crystal & space group & method & result \\
\hline
C$_8$H$_8$Br$_2$ & P2$_1$/c, #14 & r²SCAN+rVV10 & electron effective mass m* 1.30 m_0 \\
NpH$_3$F$_9$ & Cc, #9 & r²SCAN+rVV10 & J$_s$ 0.064 T \\
Lu$_3$Se$_4$O$_{12}$F & P6$_3$, #173 & r²SCAN shifted to the HSE06 gap & RI at 589 nm (polarization ⊥ c) 1.83; n (E ∥ c, λ = 589 nm) 1.86 \\
InCuMg$_6$ & I4/mmm, #139 & r2SCAN meta-GGA & imaginary part of the interband dielectric function at 3 eV 3.7; imaginary part of the interband dielectric function at 5 eV 1.2 \\
Pt$_2$Si$_3$ & P6$_3$/mmc, #194 & r2SCAN meta-GGA & DOS at E$_F$ 0.24 per eV per atom \\
TaY$_3$O$_7$ & C222$_1$, #20 & r2SCAN meta-GGA & modulus of elasticity in shear 87.1 GPa; E 218 GPa; Poisson coefficient 0.25; theoretical density 6.35 g cm⁻³; bulk modulus −V(∂P/∂V) 141 GPa; universal elastic anisotropy index 0.36 \\
GaLaSrO$_4$ & I4mm, #107 & r2SCAN meta-GGA & average QTAIM atomic volume of Sr 15.8 Å3; average QTAIM atomic volume of La 18.2 Å3; average QTAIM atomic volume of Ga 6.7 Å3; average QTAIM atomic volume of O 13.1 Å3 \\
SnMnGeCl$_6$ & P-31c, #163 & r²SCAN+U+rVV10 & Mn-projected spin moment magnitude from a calculation with spin-orbit coupling 4.49 μB \\
Y6GaTe3Se2 & C2/m & r²SCAN+rVV10 & 44 component of the elastic stiffness tensor in Voigt notation 58.4 GPa; 55 component of the elastic stiffness tensor in Voigt notation 58.3 GPa; 66 component of the elastic stiffness tensor in Voigt notation 43.2 GPa; 15 component of the elastic stiffness tensor in Voigt notation -21.8 GPa; 25 component of the elastic stiffness tensor in Voigt notation 21.7 GPa; 35 component of the elastic stiffness tensor in Voigt notation 0.1 GPa \\
ZrLaF$_7$ & P2$_1$, #4 & r2SCAN meta-GGA & hull distance 33 meV per atom; cohesion energy 5.97 eV/atom; theoretical density 3.84 g cm⁻³ \\
Ni$_4$Fe$_3$ & Immm, #71 & r2SCAN meta-GGA & modulus of elasticity in shear 80.6 GPa; E 212 GPa; Poisson coefficient 0.32; theoretical density 8.60 g cm⁻³; bulk modulus −V(∂P/∂V) 193 GPa; universal elastic anisotropy index 1.2 \\
V$_4$Ge$_2$N & Pbam, #55 & r2SCAN meta-GGA & V 3d PDOS at E$_F$ (states/eV/V atom) 0.76; Ge 4s PDOS at E$_F$ (states/eV/Ge atom) 0.007; Ge 4p PDOS at E$_F$ (states/eV/Ge atom) 0.10; N 2p PDOS at E$_F$ (states/eV/N atom) 0.046 \\
K$_3$S$_3$O$_{11}$H & P2$_1$/c, #14 & r²SCAN shifted to the HSE06 gap & photon energy at which the direct absorption coefficient reaches 1 μm⁻¹ 8.57 eV; computed absorption onset energy minus bandgap 1.25 eV; photon energy at which the direct absorption coefficient reaches 10 μm⁻¹ 9.32 eV; direct optical absorption coefficient α at λ = 589 nm 0.00 per μm; limiting efficiency of a 0.5-micrometre-thick solar cell based on the direct absorption spectrum 0.0 % \\
LiTbP4O12 & C2/c & r2SCAN meta-GGA & EFG V$_{zz}$ (Li) -0.168 ×10²¹ V/m²; Li quadrupolar asymmetry parameter η$_Q$ 0.28; magnitude of e²qQ/h at the Li site 0.162 MHz; highest NQR transition frequency for Li 0.082 MHz \\
NbTiGe$_2$As$_2$ & P4mm, #99 & r2SCAN meta-GGA & EFG V$_{zz}$ (Ti) -1.76 ×10²¹ V/m²; Ti quadrupolar asymmetry parameter η$_Q$ 0.00; magnitude of e²qQ/h at the Ti site 10.5 MHz; highest NQR transition frequency for Ti 2.25 MHz; EFG V$_{zz}$ (Nb) -4.33 ×10²¹ V/m²; Nb quadrupolar asymmetry parameter η$_Q$ 0.00 \\
ZnAg$_2$Pt$_5$B$_2$ & P4/mbm, #127 & r2SCAN meta-GGA & real part of the dielectric constant at a wavelength of 633 nm -4.5; ε$_2$ at 633 nm 17 \\
SrCaZr$_8$P$_{12}$O$_{48}$ & P-1, #2 & r2SCAN meta-GGA & hull distance 1 meV per atom; cohesion energy 6.26 eV/atom; theoretical density 3.22 g cm⁻³ \\
InCeBaBr$_6$ & P-31c, #163 & r²SCAN+U & J$_s$ 0.031 T \\
Co$_4$ZrHf$_2$As$_4$ & Pm, #6 & HSE06 hybrid DFT & computed E$_g$ 0.0 eV \\
half-Heusler SnPtTh & - & r²SCAN shifted to the HSE06 gap & long-wavelength limit of the optical refractive index n$_∞$ 4.39; clamped-ion dielectric permittivity ε(∞) 19.3; n(589 nm) 4.91; photon energy at which the direct absorption coefficient reaches 1 μm⁻¹ 1.33 eV; computed absorption onset energy minus bandgap 0.27 eV; photon energy at which the direct absorption coefficient reaches 10 μm⁻¹ 1.56 eV \\
CrPd$_3$S$_4$ & P-43m, #215 & r2SCAN meta-GGA & real part of the dielectric constant at a wavelength of 633 nm 3.4; ε$_2$ at 633 nm 10 \\
TaZr$_2$MgN$_4$ & P2/m, #10 & r2SCAN meta-GGA & free-carrier plasma frequency 5.97 eV; root-mean-square Fermi velocity 7.64 ×10⁵ m/s; ρλ 11.3 ×10⁻¹⁶ Ω m²; minimum plasma frequency 5.35 eV; largest principal plasma frequency 6.50 eV; electrical resistivity times electron mean free path (ρ·λ) for transport along the best axis 10.2 ×10⁻¹⁶ Ω m² \\
V$_2$GdK$_3$O$_8$ & P2$_1$/m, #11 & r2SCAN meta-GGA & average QTAIM atomic volume of K 18.9 Å3; average QTAIM atomic volume of Gd 14.6 Å3; average QTAIM atomic volume of V 7.3 Å3; average QTAIM atomic volume of O 16.4 Å3 \\
VLiO$_2$ & C2/m, #12 & r²SCAN+U & magnitude of e²qQ/h at the V site 7.84 MHz; highest NQR transition frequency for V 1.55 MHz; EFG V$_{zz}$ (O) -0.72 ×10²¹ V/m²; O quadrupolar asymmetry parameter η$_Q$ 0.90; magnitude of e²qQ/h at the O site 0.444 MHz; highest NQR transition frequency for O 0.119 MHz \\